Calculations on Sc_{C} in cubic diamond (carbon) (q = 0, S = 1/2, approximate Cs symmetry) with r2SCAN on HSE06 geometries yield a total spin population on the C atoms of 0.87 electrons and a total spin population on the Sc atoms of 0.13 electrons.